First-principles data

Formula & Space group & System & Functional & Remark & Result \\
\hline
SrAg$_{3}$Ga$_{2}$ & No. 191 & substitutional lead on the gallium site (PbGa), 1-in-12 replacement & r²SCAN+SOC & - & density of states within about 0.4 eV of the Fermi level 0.430 states/eV per atom \\
CsPdO$_{6}$I(11$\bar{2}$0) slab & No. 149 & 7.7 Å thick film & r2SCAN & - & surface energy 1.06 J/m² \\
Ni4Au & C2/m & - & PET-OMat-S (machine-learned potential) & - & volume 12.2 Å³ per atom \\
Ba$_{3}$ScFe$_{2}$O$_{9}$ & No. 164 & neutral oxygen vacancy (VO) (next to 1 Fe), calculated in a cell of 30 atoms & r²SCAN+rVV10 & - & density of states within about 0.4 eV of the Fermi level 0.056 states/eV per atom; spin polarisation near the Fermi level 79.03 %; net spin moment of the cell 16 μB; largest spin moment on one atom 3.634 μB \\
FeCo$_{4}$Pt$_{6}$Cu & No. 25 & - & HISS & doubtful: the cell isn't fully relaxed & computed band gap 0.00 eV \\
Ca6Pd5 & C2/m & Cu substituting for Pd (site 1 of 3), 1 in 15 & LDA & - & density of states within about 0.4 eV of the Fermi level 0.402 states/eV per atom \\
Mn$_{2}$Cr$_{3}$AlSe$_{8}$ & No. 166 & - & PBEsol & - & largest spin moment on one atom 4.115 μB \\
ordered Zr$_{0.5}$Ti$_{0.5}$N(10$\bar{1}$0) slab & No. 164 & 3.6 Å thick film & HSE06 & - & density of states within about 0.2 eV of the Fermi level 0.310 states/eV per atom \\
BaMgPdAl(11$\bar{2}$0) slab & No. 160 & 6.7 Å thick film & HSE06 & - & work function 2.92 eV \\
GdH$_{2}$O$_{2}$Cl & No. 11 & - & r2SCAN & - & computed widest gap near the Fermi level 4.581 eV; computed gap between filled and empty levels 4.581 eV \\
CuMnBiSe3 & P21/m & - & PBEsol & not the ground state & volume 21.2 Å³ per atom \\
SrVCoP2 & I-4m2 & Ni substituting for Co, 1 in 5 & r²SCAN+rVV10 & - & density of states within about 0.4 eV of the Fermi level 0.538 states/eV per atom; spin polarisation near the Fermi level -0.93 %; net spin moment of the cell 10.35 μB; largest spin moment on one atom 1.293 μB \\
Zn$_{2}$Si$_{2}$PAs$_{3}$ & No. 5 & - & PBEsol & - & formation energy -0.20 eV per atom \\
ZrNi2Si2 & I4/mmm & (100) surface, 5.6 Å film & vdW-DF-cx & doubtful: it includes the strain energy of another functional's geometry & surface energy 2.71 J/m² \\
SnSi13 & I-4m2 & neutral Si vacancy (site 3 of 7), 28-atom cell, Sn-rich & optB88-vdW & doubtful: it includes the strain energy of another functional's geometry & formation energy 2.68 eV \\
Sr2LaAl2Ge4 & C2/m & - & PET-OMAD-S (machine-learned potential) & - & transverse speed of sound in a polycrystal 2.467 km/s; elastic Debye temperature 286.5 K \\
Zr$_{12}$Mn$_{2}$CuAu & No. 65 & - & PET-OMat-S (machine-learned potential) & - & volume 20.3 Å³ per atom \\
Ag2TeI4 & I4/m & (100) surface, 4.0 Å film & PBEsol & - & computed band gap 0.00 eV \\
Ti$_{2}$W$_{2}$AlC$_{3}$ & No. 186 & substitutional boron on the carbon site (BC) (site 1 of 3), doped with 4.17% boron & OFR2 & - & density of states within about 0.4 eV of the Fermi level 0.278 states/eV per atom \\
Pt$_{4}$Ni$_{3}$Pd$_{3}$Cu$_{2}$ & No. 139 & - & MACE-MPA-0 (machine-learned potential) & - & bulk modulus 189 GPa \\
Ti3GeC & Cmcm & (110) surface, 12.1 Å film & vdW-DF2 & - & work function 3.92 eV \\
Nb$_{2}$Ru & No. 164 & - & PET-OMat-S (machine-learned potential) & without LO-TO splitting & highest zone-center phonon 234 cm⁻¹ \\
AgIn3P2Te2 & P-4m2 & Ge substituting for P, 12.5% Ge & r2SCAN & - & lattice constant a 4.321 Å; lattice constant c 12.76 Å; mean distance from the doped site to its 4 nearest neighbours 2.596 Å; change in volume per atom 0.490 % \\
In$_{2}$GaB$_{7}$N$_{10}$ & No. 1 & - & r2SCAN & - & energy of mixing from InGa4N5 and InB4N5 in the Cm structure 57.00 meV/atom \\